DFT results

LiBaVF6 (C2)
functional: r2SCAN+U
effective mass of holes in a direction inclined at 17° to [10−1]: 42 mₑ

La2OSe2 (Pnma, no. 62)
functional: r2SCAN+rVV10
c-axis hole effective mass: 0.62 mₑ
a-axis hole effective mass: 0.96 mₑ
hole mass along the b-axis: 2.5 mₑ

(C8H14N2)Br2 (P-1, no. 2)
functional: r2SCAN+rVV10
hole effective mass at 6° from the a axis: 2.8 mₑ
effective mass of holes in a direction inclined at 22° to [011]: 6.7 mₑ
effective mass of holes in a direction inclined at 10° to [01−1]: 10 mₑ

Cs2SnF4 (Cmcm, no. 63)
functional: r2SCAN meta-GGA
c-axis hole effective mass: 0.35 mₑ

Li2Mg2US6 (C2/m, no. 12)
functional: r2SCAN meta-GGA
hole mass along the b-axis: 0.57 mₑ
effective mass of holes in a direction inclined at 13° to [101]: 1.1 mₑ
effective mass of holes in a direction inclined at 13° to [10−1]: 5.8 mₑ

AuGaTe2 (P1, no. 1)
functional: r2SCAN+rVV10
effective mass of holes in a direction inclined at 7° to [1−11]: 0.27 mₑ
effective mass of holes in a direction inclined at 18° to [10−1]: 0.56 mₑ
effective mass of holes in a direction inclined at 20° to [111]: 1.7 mₑ

Cs4CdSb2 (R-3m, no. 166)
functional: r2SCAN+rVV10
hole effective mass in the ab plane: 1.6 mₑ
c-axis hole effective mass: 1.7 mₑ

C11H8ClN5O7 (P-1, no. 2)
functional: r2SCAN+rVV10
hole effective mass at 4° from the a axis: 1.7 mₑ
hole effective mass at 6° from the b axis: 8.7 mₑ

SrAgBiSe3 (P2_1/m, no. 11)
functional: r2SCAN+rVV10
hole mass along the b-axis: 0.41 mₑ
a-axis hole effective mass: 4.9 mₑ

C8H12CuN6O6 (P-1, no. 2)
functional: r2SCAN+rVV10
hole effective mass at 3° from the a axis: 16 mₑ

Zn2Ni3O8 (P63mc)
functional: r2SCAN+U
hole effective mass in the ab plane: 5.0 mₑ
c-axis hole effective mass: 4.1 mₑ

(NH4)2FeF5·H2O (Pbcn, no. 60)
functional: r2SCAN+U+rVV10
c-axis hole effective mass: 6.0 mₑ

KTl3Br4 (Cmmm, no. 65)
functional: r2SCAN+rVV10
c-axis hole effective mass: 0.41 mₑ
hole mass along the b-axis: 0.42 mₑ
a-axis hole effective mass: 0.42 mₑ

Na2SrZn2O4 (C2/m, no. 12)
functional: r2SCAN meta-GGA
hole effective mass at 15° from the a axis: 2.1 mₑ
hole mass along the b-axis: 3.9 mₑ
hole effective mass at 15° from the normal to the ab plane: 4.5 mₑ

In2Se3 (I4_1md, no. 109)
functional: r2SCAN+rVV10
hole effective mass in the ab plane: 0.85 mₑ
c-axis hole effective mass: 2.8 mₑ

Ba2RhTaO6 (P63/mmc)
functional: r2SCAN meta-GGA
hole effective mass in the ab plane: 3.2 mₑ
c-axis hole effective mass: 23 mₑ